Computed values

hexagonal La2O3 in P-3m1, N on O's site, on the 1a site with 6 La + 6 O neighbours at a mean 2.94 Å / r²SCAN (remark: the spin is unsure; this charge state isn't settled) / local moment on the N atom (charge +3, in its PAW sphere): 0.88 μB / local moment on the N atom (charge +2, in its PAW sphere): 0.48 μB / local moment on the N atom (charge 0, in its PAW sphere): 0.55 μB
tetragonal TiPbO3, N_i center / r²SCAN (remark: the spin is unsure; a lower state may be missing; this charge state isn't settled) / local moment on the N atom (charge 0, in its PAW sphere): 0.40 μB
ZrO2 in P42/nmc, N on O's site / r²SCAN (remark: this charge state isn't settled) / local moment on the N atom (charge +4, in its PAW sphere): 0.43 μB / local moment on the N atom (charge +2, in its PAW sphere): 0.54 μB
cuprite Cu2O, N_i center / r²SCAN (remark: the spin is unsure; a lower state may be missing; this charge state isn't settled) / local moment on the N atom (charge +1, in its PAW sphere): 0.55 μB / local moment on the N atom (charge 0, in its PAW sphere): 0.25 μB / local moment on the N atom (charge -2, in its PAW sphere): 0.24 μB
ferroelectric TaLiO3 in #161, N_i center / r²SCAN (remark: the spin is unsure; a lower state may be missing) / local moment on the N atom (charge 0, in its PAW sphere): 0.42 μB